PBEsol on HSE06 geometries predicts that a complex of a N-for-O substitution and a N-for-O substitution in rutile tin dioxide (charge 0, spin 1, about C2h symmetry, nucleus: Sn with 5 O at 2.03 to 2.08 Å and 1 N at 2.10 Å, 2.1 Å from the atom with the most spin, mean of 2 alike) (remark: the isotropic part lacks core polarization) has an isotropic ¹¹⁹Sn hyperfine coupling constant A_iso of 152 MHz and an anisotropic ¹¹⁹Sn hyperfine coupling constant b (A∥ = a + 2b) of 3.37 MHz.
r2SCAN ΔSCF gives an O atom (bonded to 3 Hf at 2.11 to 2.25 Å and 1 Ta at 2.23 Å; 3.8 Å from the defect's centre; 2.2 Å into the monoclinic HfO2(001) from the electrode's outer plane) at an O vacancy (2.1 Å into the monoclinic HfO2(001) from the electrode's outer plane) in a stack of TaC(001)/monoclinic HfO2(001)/TaC(001) (remark: atoms' shifts narrowly missed their lab check; one small model of the interface; the stack has a lower, rebuilt form; atoms move off their sites; the shift's zero is unsure by a few tenths of an eV) an O 1s core-level shift relative to the mean binding energy 3 to 5.5 Å from the metal in defect-free monoclinic HfO2(001) of -0.38 eV.
HSE06 hybrid DFT gives a Fe-for-Zr substitution in baddeleyite (zirconia) (spin magnetic moments of 5 and 4 μB in charge states -1 and -2, respectively) a (-1/-2) CTL above the VBM of 3.44 eV and a (-1/-2) CTL below the CBM of 1.85 eV.
r2SCAN ΔSCF on r2SCAN+rVV10 geometries predicts that a surface Hf atom (bonded to 5 O and F, and to F of the adsorbate; 3.2 Å below the adsorbate-free surface's top heavy atom) beside reacted F2 (split into 2 × F (on Hf)) on amorphous HfO2 with a surface fluorine density of 6.7 nm⁻² (surface concentration Γ = 0.84 nm⁻²) (remark: its lab check passed, but had no case like this; one small patch, and a learned potential made the glass; the surface is metastable, as it has a lower form; its calibration, in a metal, may not carry over; other products may be lower; less sure for a transition metal in a compound) has a binding energy Eb of the hafnium 4f7/2 level with respect to the vacuum level of the surface without adsorbates (calibrated to one measured line) of 22.23 eV.
optB88-vdW//rev-vdW-DF2 predicts that the reaction Co(iPr-amd)2* → Co(CH3CH(CH3)NC(CH3)NC(CH3)CH3)(iPr-amd)* + H* on Co/Si-terminated CoSi(100) precovered with 3.8 I per nm² (1.56 nm² cell, iPr-amd: N,N'-diisopropylacetamidinate) (remark: the same calculation in rev-vdW-DF2 missed its lab check on clean surfaces' barriers; the program warned about an electronic state; the search may have missed a lower arrangement of the layer) has an activation energy from the adsorbed reactant of 0.80 eV.
HSE06 on r2SCAN geometries gives an O atom (bonded to 1 Ga and 3 Zn; 2.46 Å from the defect) at an O vacancy holding two H (charge +2; as one H on metal and a hydroxyl; the missing O was bonded to 2 Ga and 1 Zn; nearest metals Ga at 1.9 Å, Ga at 1.9 Å, Ga at 2.9 Å, Zn at 3.0 Å and Zn at 3.3 Å) in amorphous Ga-Zn oxide (Ga:Zn = 1:2) (remark: such values missed their lab check; a learned potential made the glass) a ¹⁷O NMR quadrupolar coupling parameter C_Q of 3.09 MHz.
r2SCAN+rVV10 gives the etch step (*Ge)2(*SiH)Ge• + CH2F2(g) → (*Ge)2(*SiH)GeF + CH2F(g) (the dangling bond taking F from CH2F2) on H/Si0.5Ge0.5(100)-(2×1) at a coverage of one H on each dimer atom (supercell cross-section 1.22 nm²) (remark: its k-points omit Γ, so the gap may be too wide; one random arrangement of the alloy) an E_LUMO of the reacted slab (E_vac = 0, any gas product removed) of -3.73 eV.
LAK on r2SCAN geometries gives an O atom (bonded to 2 In and 2 Zn at 1.90 to 2.30 Å) in amorphous In-Ga-Zn oxide (In:Ga:Zn = 2:1:3) (defect-free, quenched sample 3) (remark: such values missed their lab check; a learned potential made the glass) a ¹⁷O NMR quadrupolar coupling parameter C_Q of -2.10 MHz.
LAK ΔSCF on r2SCAN geometries predicts that an O atom (neighbours Zn at 1.89 Å (which has 4 O), Ga at 1.90 Å (5 O), Zn at 1.94 Å (4 O); 3.5 Å from the defect) at an O vacancy (charge 0; the missing O was bonded to 1 Ga and 3 Zn; nearest metals Zn at 1.6 Å, Ga at 1.6 Å, Zn at 2.4 Å, Zn at 2.4 Å and Ga at 3.2 Å) in a-Ga-Zn-O (cation ratio Ga:Zn = 1:5) (remark: not checked against measurements; a learned potential made the glass) has an O 1s XPS binding energy shift vs. the mean over O atoms in the defect-free film of -0.45 eV.
harmonic transition-state theory on r2SCAN+rVV10//rev-vdW-DF2 gives the surface reaction SiCl4* → SiCl3* + Cl* over IrSi(011), Si-terminated, axes b < a < c, with a preadsorbed F density of 5.1 per nm² (cell cross-section 1.57 nm^2) (remark: the same calculation in rev-vdW-DF2 missed its lab check on clean surfaces' barriers; the barrier may be too high, as the path starts above the reactants' lowest state; the surface itself rearranges; the layer rearranges into a higher form than its reference, and a lower one may exist; may be too fast, as any rise to the separated fragments isn't counted) a log10 of the rate constant of the forward reaction in s⁻¹ at 200 °C of -11.3, a log10 of the rate constant of the forward reaction in s⁻¹ at 300 °C of -7.3, a log10 of the rate constant of the forward reaction in s⁻¹ at 400 °C of -4.4 and a log10(reaction probability per collision from the gas) at 300 °C, site blocking by the layer ignored of -18.6.
rev-vdW-DF2 gives C/CoAl(110) (Al/Co termination, O precoverage 6.6 nm⁻²) (cell cross-section 0.91 nm^2) (remark: this method missed its lab check on clean surfaces) a formation energy ΔEf with respect to gaseous CH4 and H2 of 1.41 eV and a change in adsorption energy relative to the clean surface (positive = weaker binding) of -0.07 eV.
HSE06 ΔSCF on r2SCAN+rVV10 geometries gives an O atom (bonded to H and C; donating an H bond to O) of intact adsorbed acetic acid on amorphous Ta2O5 with 4.7 OH per nm² (coverage 0.79 per nm²) (remark: its lab check passed, but had no case like this; one small patch, and a learned potential made the glass; the surface is metastable, as it has a lower form; at best metastable, as a reacted form is lower) a binding energy Eb of the oxygen 1s level with respect to the vacuum level of the surface without adsorbates (calibrated to one measured line) of 538.70 eV and an EB(O 1s) − EB(substrate O 1s) of 3.39 eV.